Calculated properties

Crystal & Symmetry & System & Theory & Remark & Result \\
\hline
Al$_2$O$_3$ film on (0001)-oriented 4H-SiC & - & O atom (bonded to 3 Al at 1.80 to 1.87 Å; 2.6 Å from the defect's centre; 2.8 Å into the amorphous Al2O3 from the interface at the Si face (0001) of 4H-SiC) at interstitial H (charge -1; 2.8 Å into the amorphous Al2O3 from the interface at the Si face (0001) of 4H-SiC) in a stack & HSE06 ΔSCF & atoms' shifts narrowly missed their lab check; one small model of the interface; includes a wider rearrangement of the stack; atoms move off their sites & core-level O 1s binding-energy shift (relative to the mean line inside the amorphous Al2O3 without the defect) -1.57 eV \\
wurtzite GaN & P63mc & Au on Ga's site, charge -1, spin 1/2, about C3v symmetry, nucleus: N with 3 Ga at 1.92 Å and 1 Au at 2.15 Å, 2.15 Å from the atom with the most spin & HSE06 hybrid DFT & - & net p spin on the atom (in its PAW sphere) 0.216 electrons \\
sapphire (aluminum(III) oxide) & - & hafnium–vacancy defect pair (Hf$_{\mathrm{Al}}$–V$_{\mathrm{O}}$), charge 0, spin 1/2, about C1 symmetry, nucleus: Al with 5 O at 1.85 to 2.00 Å, 3.15 Å from the atom with the most spin & HSE06 hybrid DFT & the isotropic part lacks core polarization & principal ²⁷Al hyperfine value (smallest in size) -47.1 MHz; principal ²⁷Al hyperfine value (middle in size) -47.9 MHz; principal ²⁷Al hyperfine value (largest in size) -54.4 MHz \\
α-cristobalite SiO$_2$(101) surface with 4.9 NH$_2$ groups per nm² & - & etch step (*O)3Si(NH2) + HF(g) + H2O(g) → (*O)3SiF + H2O(g) + NH3(g) (HF replacing NH2, with H2O as the proton's relay), cell area 1.63 nm² & transition-state theory on HSE06-D3(BJ)//r²SCAN+rVV10 with a ωB97M-V cluster correction & r2SCAN+rVV10 missed its lab check on barriers; the surface is metastable, as it has a lower form & log10 of the rate constant of crossing the barrier in s⁻¹ (from the adsorbed state, 25 °C) -2.2; log10 of the rate constant of crossing the barrier in s⁻¹ (from the adsorbed state, 250 °C) 3.9; log10 of the rate constant of crossing the barrier in s⁻¹ (from the adsorbed state, 600 °C) 7.0 \\
amorphous InGaZnO$_4$ with an amorphous Al$_2$O$_3$ overlayer & - & O atom (bonded to 2 Al at 1.70 to 1.77 Å with an angle of 133°; 2.2 Å from the defect's centre; 2.2 Å into the amorphous Al2O3 from the interface) at an O vacancy (charge 0; 0.4 Å into the amorphous Al2O3 from the interface) in a stack & r²SCAN ΔSCF on HSE06 geometries & atoms' shifts narrowly missed their lab check; one small model of the interface; includes a wider rearrangement of the stack; not converged with the cell's size & core-level O 1s binding-energy shift (relative to the mean line inside the amorphous Al2O3 without the defect) -0.99 eV \\
third transition structure of water cleaving the Si-O bond of Si(OH)$_2$F-OSi(OH)$_3$ (SiO$_2$ cluster model) in aqueous solution & - & 2 further explicit waters, in pure water, associative path; at this point: H transfer & B3LYP-D4/C-PCM & - & Si-O distance (bond to the leaving group) 1.840 Å; magnitude of the imaginary frequency 521 cm-1 \\
O vacancy near the interface of amorphous Al$_2$O$_3$ on monolayer WSe$_2$ & - & 4.1 Å from interface 1 in a-Al$_2$O$_3$, coordinated by 4 Al & r²SCAN+rVV10 & one site in one model; one charge is only metastable; the glass itself may hold the carrier; the same calculation in HSE06 missed its lab check & transition level above valence band of monolayer WSe2 (+1/0) 1.51 eV \\
the aqueous cleavage of the Si-O bond of Si(OH)3-OB(OH)2 (a cluster model of borosilicate glass) by HF with HCl & - & 3 further explicit waters, etchant at 1 mol/L, its parts already together, associative path & ωB97M-V/C-PCM//B3LYP-D4 & this method missed its lab check; the change with temperature is unreliable & log10 of the Eyring rate per bond in s⁻¹ (80 °C, 1 mol/L of preassociated etchant) 2.6 \\